First-principles data

| compound | system | method | remark | result |
|---|---|---|---|---|
| reaction Zr(C2H5)Cp2Cl* → Zr(C2H4)Cp2Cl* + H* on Al-terminated D023-ZrAl3(110) | - | rev-vdW-DF2 | - | stretched C-H bond length in the TS geometry (bond breaking) 1.65 angstrom; TS imaginary mode frequency with a frozen slab (absolute value) 865 cm⁻¹; Bader charge on the adsorbate in the transition state (net) -1.02 e; zero-point energy contribution to the forward activation barrier -0.17 eV |
| bare Cu(111) | Ge atom (bonded to 4 N) of intact adsorbed Ge(NMe2)4, coverage 1.14 per nm² | RPBE ΔSCF on r2SCAN+rVV10 geometries | its lab check passed, but had no case like this; a 3p hole stands in for the 3d one; the hole is probably overscreened in this small cell | Ge 3d5/2 BE (vs. E_F, one-point calibration to experiment) 31.79 eV |
| diamond(100)-(2×1), with one H on each dimer atom, after adsorbing 1.0 O per nm² | 1.01 nm² cell | r2SCAN+rVV10 | a rebuilt layer, which a real surface needn't reach | back-bond scission count per cell 1 |
| amorphous In-Ga oxide (In:Ga = 1:5) | H atom (of a hydroxyl; nearest O at 0.968 and 2.07 Å; its O has Ga at 1.92 Å (which has 5 O), In at 2.12 Å (5 O)) at an O vacancy holding two H (charge +2; as one H on metal and a hydroxyl; the missing O was bonded to 3 Ga; nearest metals Ga at 1.9 Å, Ga at 1.9 Å, Ga at 3.1 Å, Ga at 3.8 Å and Ga at 3.9 Å) | HSE06 on r2SCAN geometries | such values missed their lab check, which had only other elements; a learned potential made the glass | ²H NMR quadrupolar coupling parameter C_Q 0.291 MHz; electric-field-gradient (EFG) asymmetry η 0.03 |
| bare tetragonal SrTiO3(001), TiO2-ended | ordered monolayer of the alcohol C4H10O (R-OH → RO* + H*, R = butyl, H* on a surface anion), 4.95 molecules per nm², 3 per cell | r2SCAN+rVV10 on rev-vdW-DF2 geometries | not checked against measurements; protons moved, so the layer isn't quite the equation's product | grafting energy per molecule from the vapour onto the ungrafted surface (favourable when negative) -1.74 eV |
| reconstructed F-terminated amorphous Al2O3 | one impact of a neutral 25 eV Ar atom, normal incidence, aimed at a point 0.1 Å from the middle of the widest gap between the top atoms, trajectory passing 0.39 Å from Al 1.4 Å below the top and 1.55 Å from O 0.9 Å below the top, slab at 0 K, at peak force on the projectile | r²SCAN | not checked against measurements; one trajectory, not a mean; a learned potential made the glass | relative potential energy (reference: substrate at rest, projectile far from the surface) 13.52 eV |
| amorphous In-Ga mixed oxide with a molar In-to-Ga ratio of 2:1 | O atom (bonded to 2 In and 2 Ga; 2.61 Å from the defect) at an O vacancy (charge 0; the missing O was bonded to 2 In and 1 Ga; nearest metals In at 1.7 Å, Ga at 1.9 Å, In at 2.4 Å, In at 3.4 Å and In at 3.4 Å) | LAK on r2SCAN geometries | such values missed their lab check; a learned potential made the glass; it may ionize in a larger cell | oxygen-17 quadrupolar coupling C_Q 2.04 MHz |
| amorphous In-Ga mixed oxide with a molar In-to-Ga ratio of 1:1 | In atom (bonded to 6 O at 2.14 to 2.32 Å), pristine structure from quench run 8 | r²SCAN | such values missed their lab check, which had only other elements; a learned potential made the glass | C_Q (e²qQ/h) of ¹¹⁵In 120 MHz; electric-field-gradient (EFG) asymmetry η 0.69 |
| low quartz (O2Si) | defect pair of sulfur incorporated on the oxygen sublattice and aluminum incorporated on the silicon sublattice, charge +2, spin 1/2, about C1 symmetry, nucleus: Al with 4 O at 1.66 to 1.92 Å and 1 Si at 2.62 Å, part of the defect, 3.57 Å from the atom with the most spin | DD-PBE0 on HSE06 geometries | - | local spin population from Voronoi analysis 0.000 electrons |
| bare β-Si3N4(0001) | reaction ZrCl4 → ZrCl3* + Cl* (dissociative adsorption), lateral cell size 1.50 nm² | rev-vdW-DF2//r2SCAN+rVV10 | not checked against measurements | reactant adsorption energy (negative if bound) -5.51 eV; E_product − E_separated reactants at the lowest-energy site found -5.85 eV |
| splitting of adsorbed O2 into 2 adsorbed oxygen atoms on the rhodium (211) surface bearing 1.7 acetylacetonate groups per square nanometer | 1.78 nm² cell, acac: acetylacetonate | rev-vdW-DF2 | this method missed its lab check on clean surfaces' barriers | E_a,rev (from separately adsorbed products) 2.61 eV |
| an O vacancy with added H and Cl near the interface of Si4O5N2 on Si(001) | 0.3 Å into the amorphous Si4O5N2 from interface 1 | HSE | one site in one model; shallow levels aren't counted; its depth differs with its charge | stable defect charge state q from VBM to CBM of Si 0.00 e |
| Pd-doped Σ13 (431)[-111] symmetric tilt grain boundary in bcc Mo | solute at the most compressed Mo site of the GB, 1 atom per 1.01 nm² | r²SCAN | this method missed its lab check | energy change on moving the solute from a substitutional site in bulk Mo to the segregation site -0.86 eV |
| zincblende BN | nitrogen self-interstitial, charge 0, D2 but nearly D2d symmetry, local vibrational mode: the 2nd highest of 2 | r²SCAN | may lie within the host's longitudinal optical band | fractional contribution of the defect's nitrogen atom to the kinetic energy of the mode 0.44; fraction of the mode's kinetic energy on a B atom 1.43 Å from the defect's N atom (larger fraction of 2 such atoms) 0.23; kinetic energy fraction of the mode localized on the smaller contributor of the 2 B neighbors at 1.43 Å from the defect N 0.23; vibration angle of the defect's N atom from a ⟨110⟩ direction 5 degrees |
| clean 2×1-reconstructed Si(001) surface | band of the Ge-H stretch of GeH bonded to three Si (one mode per cell) at the reacting site after the step H2O(g) → OH* + H* (at the two atoms of one dimer (bare Si and bare Ge)), A_cell = 2.4 nm² | rev-vdW-DF2 | the product may have lower forms | average length of the stretching bonds 1.552 angstrom |
| gas-phase reaction WO2Cl2 + HBr → WO2BrCl + HCl | - | transition-state theory with Eckart tunneling on PBE0-D3(BJ)//ωB97X-D3(BJ) | the same calculation in ωB97M-V missed its lab check on rates | decadic logarithm of the reaction rate constant in cm³ per molecule per second at 100 °C in the high-pressure limit -19.6; decadic logarithm of the reaction rate constant in cm³ per molecule per second at 200 °C in the high-pressure limit -18.3; decadic logarithm of the reaction rate constant in cm³ per molecule per second at 300 °C in the high-pressure limit -17.4; decadic logarithm of the reaction rate constant in cm³ per molecule per second at 400 °C in the high-pressure limit -16.8 |